First-principles data

compound; case; functional; remark; result
one He atom on free-standing monolayer 1H-MoS2 with one Mo vacancy; at the transition state for passing through; r²SCAN+rVV10; -; "distance from the sheet's mid-plane 1.55 Å; lateral distance from the defect's centre 0.01 Å; Bader charge of He -0.04 e; shortest distance from the guest He to the sheet's S 2.24 Å; widening of the opening (mean in-plane move of the nearest atoms away from the guest) 0.32 Å; largest displacement of an atom of the sheet 0.37 Å"
gaseous SeMe(NMe2); -; PBE0-D3(BJ); -; "Se-C distance (centre to ligand) 1.952 Å; Se-N distance (centre to ligand) 1.839 Å; intrinsic atomic orbital charge on the central Se 0.29 e; Bader charge on the central Se 0.46 e"
Si52N56H16 model of Si-rich a-SiN:H with 13% hydrogen content; reaction Si-Si + HF → Si-F + H-Si of one molecule with one Si-Si bond, at one 2.56 Å bond picked for a low transition state, with the attacked Si bonded to 1 H, 2 N and 1 Si, and the leaving Si to 1 N and 3 Si at angles of 89°, 118° and 126° to the bond; PBE0-D3(BJ) on r²SCAN+rVV10 geometries; "barely checked against measurements; the glass is a bond-switching model; other bonds change too; probably about 0.2 eV too low, to judge by coupled cluster on molecules; the highest of 4 saddles; a higher saddle may lie on the way"; "transition-state energy (relative to the free gas and the empty glass) 0.35 eV; activation barrier (from the molecule's lowest state beside the bond) 1.01 eV"
bare Rh(111); "C atom (bonded to 3 H and Si; C-Si 1.89 Å) of intact adsorbed SiMe3(NHSiMe3), coverage 1.01 per nm²"; r²SCAN+rVV10; at best metastable, as a reacted form is lower; "shortest bond length C-H 1.09 Å; longest bond length C-H 1.13 Å; height above the adsorbate-free surface's top heavy atom 2.7 Å"